Relaxed structures from a DFT study of interstitial Cu at the P core of the perfect 60° dislocation in InP (F-43m)

They can include metastable forms and reference structures, such as a clean host or a free molecule. Learned potentials proposed many of the starting structures, and made any amorphous part.

The defect in the dipole's cell (CuIn288P288, charge +1), relaxed in r2SCAN:
577
Lattice="19.6787 -20.5315 -0.9592 23.5939 20.5315 0.4259 0 0 16.707" pbc="T T T"
P 25.764 -0.48 -0.323
P 23.934 -3.858 -0.03
In 19.054 -2.979 -0.026
In 26.344 -2.998 -0.034
P 21.71 -7.266 0.147
In 24.117 -6.419 0.115
P 16.705 -3.878 0.079
P 31.568 -3.572 0.101
P 11.589 -0.656 0.093
P 21.522 -17.545 0.182
In 16.81 -16.682 0.249
In 23.984 -16.68 0.152
P 24.145 -14.113 0.214
In 26.589 -13.272 0.245
P 26.644 -10.686 0.21
In 21.779 -9.828 0.209
In 29.075 -9.805 0.238
P 29.085 -7.194 0.157
In 16.905 -6.421 0.229
In 31.511 -6.226 0.203
P 16.95 -14.129 0.327
In 19.345 -13.246 0.251
P 19.378 -10.69 0.267
In 14.62 -9.85 0.397
P 14.546 -7.318 0.42
In 34.191 -2.892 0.403
P 12.236 -10.699 0.53
In 12.05 -3.114 0.49
In 9.802 -6.591 0.646
P 42.121 -0.471 0.565
In 37.465 0.442 0.599
P 7.398 -7.338 0.744
P 5.982 -0.646 0.709
P 34.997 -0.417 0.684
P 9.769 -4.084 0.817
In 5.223 -3.103 0.81
P 38.003 2.961 0.753
In 33.453 4.063 0.928
In 35.856 7.313 0.878
P 33.444 6.569 0.989
In 1.292 0.461 1.084
P 31.096 3.178 1.058
In 31.016 10.675 1.094
In 9.712 0.542 1.238
P 9.416 3.049 1.218
In 28.665 7.342 1.164
P 28.618 9.866 1.189
P 11.833 6.373 1.296
P 26.317 6.413 1.298
P 21.476 9.804 1.336
P 14.226 9.87 1.275
In 16.662 10.695 1.332
In 23.873 10.666 1.293
P 23.911 13.219 1.32
P 16.721 13.273 1.327
In 26.302 14.084 1.262
P 26.429 16.629 1.333
In 11.937 3.789 1.355
In 26.455 3.869 1.357
P 19.129 6.396 1.396
In 21.531 7.246 1.373
In 14.249 7.274 1.351
In 19.165 14.099 1.358
P 19.38 16.661 1.42
In 21.834 17.543 1.417
P 16.898 2.968 1.489
P 24.116 2.951 1.479
In 19.299 3.837 1.498
P 15.057 -0.522 1.679
P 29.32 -0.425 1.723
In 17.384 0.432 1.735
In 24.535 0.419 1.732
P 22.171 -0.47 1.761
In 22.666 -2.998 2.034
In 31.422 0.855 2.016
P 20.281 -3.856 2.08
P 27.676 -3.81 2.09
In 30.115 -2.899 2.129
P 25.372 -7.257 2.215
In 20.487 -6.409 2.23
In 27.792 -6.387 2.229
In 15.525 -3.021 2.17
P 17.94 -17.572 2.327
In 20.359 -16.661 2.273
P 20.525 -14.105 2.333
In 22.945 -13.248 2.302
P 22.993 -10.682 2.297
P 30.28 -10.704 2.345
In 25.413 -9.831 2.29
P 18.105 -7.275 2.318
P 32.724 -7.153 2.317
In 15.805 -13.233 2.425
In 18.187 -9.824 2.359
P 15.804 -10.694 2.474
In 13.359 -6.486 2.524
In 35.196 -6.383 2.455
P 35.379 -3.805 2.499
In 11.043 -9.891 2.634
P 13.229 -3.961 2.551
In 37.892 -2.987 2.553
P 10.999 -7.378 2.714
P 38.554 -0.48 2.681
In 41.004 0.432 2.656
In 6.284 -6.418 2.845
In 34.047 0.683 2.812
P 6.369 -3.869 2.92
In 8.779 -3.111 2.939
In 36.951 3.931 2.854
In 5.14 0.421 3.038
P 34.562 3.163 2.994
P 37.011 6.458 2.952
P 2.594 -0.459 3.063
In 32.263 7.371 3.093
P 5.566 2.965 3.163
In 29.922 4.042 3.16
P 29.873 6.55 3.239
P 32.219 9.884 3.165
In 8.07 3.797 3.292
P 8.13 6.381 3.295
In 27.45 10.723 3.29
P 27.482 13.265 3.342
P 9.662 -0.704 3.429
In 10.584 7.219 3.375
In 25.124 7.277 3.391
P 17.865 9.816 3.425
P 25.072 9.827 3.375
In 20.284 10.667 3.428
In 13.008 10.759 3.351
P 20.354 13.233 3.441
In 22.77 14.106 3.422
P 13.18 2.853 3.457
P 27.652 3.004 3.452
In 15.596 3.791 3.548
P 15.473 6.379 3.453
P 22.746 6.394 3.465
In 17.893 7.241 3.479
P 23 16.665 3.487
In 25.425 17.579 3.452
In 13.627 0.267 3.608
P 20.537 2.965 3.607
In 22.914 3.841 3.557
In 20.962 0.426 3.833
In 28.079 0.493 3.774
P 18.596 -0.457 3.861
P 25.763 -0.479 3.856
P 23.933 -3.858 4.147
In 26.343 -2.997 4.144
In 19.067 -2.984 4.16
P 21.55 -17.553 4.332
In 24.016 -16.701 4.309
P 21.71 -7.266 4.324
P 29.084 -7.191 4.336
In 24.117 -6.42 4.293
P 16.719 -3.883 4.279
P 31.566 -3.57 4.277
In 16.81 -16.676 4.421
P 24.156 -14.127 4.374
In 26.594 -13.27 4.417
In 19.345 -13.242 4.428
P 19.377 -10.686 4.443
P 26.645 -10.684 4.386
In 21.779 -9.827 4.384
In 29.074 -9.8 4.421
In 16.907 -6.424 4.414
In 31.51 -6.224 4.382
P 16.95 -14.124 4.501
In 14.62 -9.848 4.577
P 14.546 -7.317 4.603
In 34.189 -2.891 4.579
P 11.521 -0.679 4.607
P 12.236 -10.696 4.709
In 12.086 -3.143 4.691
P 42.193 -0.474 4.696
In 9.811 -6.602 4.828
In 37.458 0.447 4.771
P 7.399 -7.326 4.915
P 34.992 -0.415 4.859
P 38.003 2.966 4.929
P 9.784 -4.109 4.995
In 5.353 -2.959 5.055
In 33.454 4.063 5.105
In 35.856 7.317 5.056
P 6.097 -0.474 5.22
In 1.404 0.439 5.163
P 31.098 3.177 5.235
P 33.445 6.569 5.165
In 28.665 7.347 5.34
In 31.012 10.686 5.263
In 8.6 0.43 5.413
P 9.25 2.924 5.415
P 28.618 9.871 5.367
In 26.335 14.139 5.443
In 11.833 3.628 5.512
In 26.456 3.873 5.535
P 11.788 6.266 5.468
P 26.317 6.417 5.476
In 14.204 7.218 5.522
P 14.21 9.831 5.45
P 21.486 9.81 5.514
In 16.646 10.676 5.508
In 23.884 10.685 5.47
P 23.942 13.242 5.5
P 16.718 13.259 5.502
In 19.163 14.095 5.531
P 26.537 16.691 5.528
P 19.127 6.389 5.575
In 21.529 7.249 5.55
P 19.392 16.658 5.588
In 21.851 17.547 5.576
P 16.88 2.956 5.669
P 24.117 2.952 5.658
In 19.286 3.826 5.675
P 14.955 -0.546 5.796
P 29.321 -0.426 5.9
In 17.297 0.411 5.894
In 24.543 0.422 5.917
P 22.184 -0.471 5.953
In 22.671 -3.001 6.216
In 31.422 0.855 6.197
P 20.287 -3.859 6.267
P 27.676 -3.812 6.268
In 30.114 -2.9 6.306
In 20.374 -16.675 6.429
P 25.372 -7.262 6.393
In 20.489 -6.412 6.41
In 27.791 -6.389 6.408
In 15.507 -3.014 6.354
P 17.951 -17.575 6.489
P 20.531 -14.115 6.5
In 22.951 -13.256 6.465
P 22.994 -10.688 6.468
P 30.276 -10.729 6.518
In 18.188 -9.826 6.539
In 25.414 -9.838 6.47
P 18.106 -7.278 6.503
P 32.721 -7.166 6.491
In 15.806 -13.236 6.602
In 35.192 -6.39 6.627
P 15.805 -10.698 6.652
In 13.359 -6.502 6.716
P 35.378 -3.811 6.669
In 37.892 -2.989 6.715
In 11.042 -9.897 6.818
P 13.23 -3.984 6.764
P 38.571 -0.485 6.833
In 41.029 0.428 6.779
P 10.998 -7.386 6.903
In 6.274 -6.45 7.025
In 34.047 0.682 6.99
In 36.952 3.934 7.031
P 6.363 -3.913 7.138
In 8.763 -3.169 7.127
P 37.009 6.462 7.132
P 34.565 3.161 7.17
P 2.446 -0.443 7.293
In 4.91 0.454 7.284
In 29.923 4.042 7.336
In 32.261 7.373 7.267
P 32.216 9.886 7.335
P 5.492 2.978 7.383
P 29.873 6.55 7.413
P 9.514 -0.73 7.527
In 7.995 3.801 7.487
P 8.11 6.379 7.481
In 10.574 7.185 7.542
In 13.001 10.742 7.523
In 27.441 10.717 7.467
P 27.471 13.256 7.522
P 13.147 2.836 7.63
P 27.654 3.003 7.627
P 15.456 6.366 7.627
P 22.74 6.388 7.641
In 25.118 7.273 7.567
P 17.858 9.806 7.601
P 25.065 9.822 7.553
In 20.278 10.662 7.603
P 20.35 13.227 7.615
In 22.765 14.105 7.594
In 25.41 17.576 7.622
In 13.541 0.253 7.739
In 15.565 3.78 7.72
In 22.905 3.834 7.733
In 17.879 7.231 7.652
P 22.989 16.663 7.658
P 20.526 2.959 7.783
P 18.556 -0.464 8.015
P 25.77 -0.48 8.037
In 20.929 0.418 8.001
In 28.084 0.493 7.953
P 23.937 -3.862 8.327
In 19.056 -2.985 8.337
In 26.346 -2.999 8.323
P 21.518 -17.547 8.521
In 23.975 -16.663 8.51
P 21.712 -7.273 8.501
P 29.085 -7.203 8.511
In 24.117 -6.423 8.47
P 16.707 -3.88 8.461
P 31.567 -3.577 8.452
In 16.82 -16.686 8.59
P 24.14 -14.101 8.564
In 19.351 -13.252 8.598
In 26.59 -13.281 8.612
P 19.379 -10.694 8.619
P 26.644 -10.692 8.569
In 21.781 -9.835 8.559
In 29.075 -9.817 8.595
In 16.903 -6.422 8.594
In 31.509 -6.233 8.556
P 16.955 -14.132 8.675
P 11.385 -0.633 8.708
In 14.622 -9.863 8.758
P 14.55 -7.336 8.787
In 34.19 -2.894 8.75
P 12.232 -10.693 8.897
In 12.041 -3.091 8.854
P 42.099 -0.474 8.88
In 37.473 0.441 8.928
In 9.809 -6.608 9.018
P 35.004 -0.42 9.028
P 7.399 -7.342 9.093
P 38.01 2.96 9.099
P 9.772 -4.116 9.206
In 5.313 -2.955 9.236
In 35.855 7.319 9.239
In 33.455 4.06 9.279
P 33.445 6.566 9.337
P 5.983 -0.464 9.393
In 1.263 0.463 9.358
P 31.099 3.173 9.41
In 31.011 10.673 9.439
In 28.663 7.341 9.515
P 28.615 9.864 9.541
In 8.5 0.37 9.569
P 9.205 2.871 9.58
P 11.773 6.242 9.645
P 26.316 6.412 9.65
P 14.201 9.817 9.626
In 23.875 10.679 9.646
In 26.322 14.132 9.62
In 11.783 3.598 9.678
In 26.455 3.868 9.709
P 19.116 6.38 9.749
In 14.188 7.203 9.696
In 21.52 7.242 9.725
P 21.478 9.803 9.69
In 16.637 10.666 9.682
P 16.709 13.249 9.677
P 23.93 13.236 9.676
In 19.152 14.087 9.703
P 26.506 16.682 9.704
In 21.822 17.538 9.745
P 16.86 2.947 9.84
P 24.116 2.948 9.831
In 19.27 3.816 9.85
P 19.37 16.651 9.76
P 14.903 -0.548 9.959
P 22.172 -0.475 10.117
P 29.327 -0.428 10.077
In 17.262 0.397 10.051
In 24.534 0.418 10.088
P 20.284 -3.862 10.44
P 27.679 -3.814 10.444
In 22.668 -3.002 10.39
In 31.432 0.848 10.364
In 15.488 -3.008 10.532
In 30.118 -2.902 10.482
In 20.36 -16.668 10.62
In 25.413 -9.836 10.647
P 25.373 -7.261 10.57
In 20.489 -6.415 10.585
In 27.793 -6.391 10.582
P 17.939 -17.578 10.673
P 20.525 -14.111 10.685
In 22.942 -13.247 10.658
P 22.992 -10.682 10.652
P 30.271 -10.746 10.696
In 18.189 -9.83 10.714
P 18.106 -7.28 10.679
P 32.716 -7.174 10.667
In 15.811 -13.243 10.779
P 15.808 -10.705 10.833
In 35.185 -6.396 10.802
P 35.367 -3.816 10.846
In 13.348 -6.506 10.88
P 13.207 -3.987 10.908
In 37.878 -2.995 10.893
In 11.035 -9.883 11.005
P 38.535 -0.488 11.019
In 40.977 0.432 10.974
P 10.981 -7.367 11.109
In 6.254 -6.471 11.192
In 34.059 0.679 11.159
In 36.957 3.924 11.204
P 6.313 -3.94 11.308
In 8.699 -3.176 11.312
P 34.566 3.161 11.345
P 37.014 6.452 11.305
In 4.768 0.472 11.401
In 32.264 7.36 11.441
P 2.334 -0.441 11.455
In 29.923 4.035 11.511
P 32.219 9.87 11.505
P 5.46 2.969 11.562
P 29.874 6.543 11.588
In 27.436 10.702 11.642
In 7.987 3.735 11.676
P 8.106 6.331 11.668
In 10.563 7.162 11.721
In 25.115 7.266 11.741
P 25.059 9.814 11.727
In 12.995 10.733 11.699
P 27.454 13.239 11.696
P 9.282 -0.702 11.795
P 13.136 2.87 11.815
P 27.653 2.999 11.802
P 15.452 6.371 11.805
P 22.738 6.384 11.814
In 17.879 7.23 11.828
P 17.852 9.804 11.776
In 20.271 10.657 11.778
P 20.336 13.222 11.79
In 22.749 14.097 11.768
P 22.952 16.654 11.83
In 25.362 17.571 11.785
In 15.574 3.793 11.899
In 22.906 3.831 11.905
In 13.614 0.338 11.952
P 20.527 2.956 11.951
In 28.084 0.49 12.126
P 18.551 -0.465 12.17
P 25.768 -0.482 12.207
In 20.926 0.416 12.167
P 23.936 -3.861 12.501
In 19.054 -2.984 12.507
In 26.346 -3 12.497
In 24.118 -6.422 12.646
P 16.703 -3.875 12.628
P 31.568 -3.576 12.63
P 11.35 -0.712 12.557
P 21.512 -17.55 12.707
In 23.977 -16.673 12.701
P 24.139 -14.108 12.748
P 26.644 -10.694 12.743
In 21.779 -9.83 12.74
P 21.712 -7.269 12.679
P 29.085 -7.2 12.686
In 31.509 -6.231 12.732
In 16.813 -16.689 12.775
In 19.347 -13.251 12.782
In 26.588 -13.283 12.782
P 19.379 -10.694 12.797
In 29.073 -9.811 12.765
In 16.9 -6.42 12.766
P 16.953 -14.135 12.857
In 14.622 -9.853 12.933
In 34.19 -2.894 12.932
P 14.544 -7.322 12.958
In 11.989 -3.165 12.996
P 12.238 -10.704 13.065
P 42.065 -0.476 13.064
In 37.466 0.439 13.125
In 9.778 -6.558 13.22
P 34.996 -0.418 13.212
P 7.395 -7.37 13.25
P 38.005 2.958 13.281
P 9.682 -4.048 13.442
In 5.241 -2.997 13.397
In 35.857 7.309 13.408
P 5.773 -0.49 13.484
In 1.216 0.469 13.543
In 33.456 4.06 13.457
P 33.444 6.566 13.518
P 31.099 3.174 13.588
In 31.017 10.649 13.607
In 28.663 7.332 13.689
P 28.616 9.854 13.714
P 9.201 2.772 13.78
P 11.77 6.228 13.829
P 26.314 6.407 13.825
P 14.199 9.816 13.803
In 23.871 10.671 13.821
P 23.912 13.225 13.85
In 26.302 14.111 13.793
In 8.211 0.32 13.937
In 11.794 3.578 13.899
In 26.454 3.864 13.884
P 19.124 6.385 13.922
In 14.189 7.202 13.88
In 21.526 7.241 13.899
P 21.474 9.801 13.864
In 16.636 10.666 13.859
P 16.704 13.249 13.854
In 19.147 14.085 13.882
P 19.357 16.649 13.94
P 26.446 16.659 13.868
In 21.805 17.534 13.925
P 24.114 2.947 14.006
P 16.883 2.957 14.008
In 19.289 3.822 14.022
P 14.908 -0.508 14.161
In 17.284 0.404 14.214
P 22.172 -0.475 14.286
P 29.323 -0.427 14.254
In 24.535 0.416 14.26
P 20.282 -3.858 14.612
P 27.678 -3.813 14.62
In 22.667 -3.001 14.564
In 31.424 0.853 14.552
P 25.373 -7.259 14.745
In 15.486 -2.991 14.691
In 30.116 -2.901 14.659
Cu 11.132 -0.551 14.7
In 20.357 -16.672 14.805
In 22.942 -13.247 14.837
P 22.992 -10.681 14.829
In 25.413 -9.834 14.821
P 18.106 -7.279 14.849
P 32.72 -7.163 14.844
In 20.488 -6.41 14.76
In 27.793 -6.39 14.758
P 17.937 -17.578 14.858
P 20.525 -14.113 14.865
P 30.274 -10.723 14.868
In 18.189 -9.828 14.89
In 15.807 -13.24 14.955
P 15.807 -10.701 15.007
In 35.191 -6.389 14.982
P 35.374 -3.81 15.028
In 13.353 -6.48 15.057
P 13.2 -3.951 15.07
In 37.888 -2.991 15.082
In 11.039 -9.896 15.165
P 38.551 -0.486 15.21
In 41.002 0.429 15.185
P 10.998 -7.382 15.254
In 34.051 0.681 15.343
P 6.258 -4.045 15.435
In 36.954 3.926 15.384
In 4.674 0.458 15.542
P 34.564 3.161 15.525
P 37.012 6.453 15.482
In 8.571 -3.105 15.58
P 2.274 -0.447 15.643
In 32.262 7.369 15.623
P 5.481 2.935 15.74
In 29.922 4.04 15.689
P 32.215 9.882 15.693
In 8.017 3.754 15.824
P 8.111 6.347 15.838
P 29.872 6.548 15.767
In 27.426 10.676 15.815
In 29.838 13.974 15.779
In 10.57 7.194 15.888
In 25.113 7.256 15.918
P 25.049 9.801 15.903
In 13.002 10.748 15.874
P 27.432 13.207 15.866
In 22.75 14.096 15.946
P 13.215 2.907 16.012
P 27.652 3.002 15.98
P 15.481 6.404 15.981
P 22.735 6.381 15.992
In 17.904 7.251 16.002
P 17.863 9.821 15.953
In 20.281 10.665 15.954
P 20.338 13.228 15.968
P 22.938 16.653 16.011
In 25.345 17.557 15.962
P 20.529 2.958 16.132
In 15.63 3.832 16.069
In 22.907 3.829 16.084
P 18.56 -0.457 16.348
In 13.801 0.39 16.275
In 20.935 0.417 16.339
In 28.08 0.492 16.303
P 7.999 -0.642 16.45
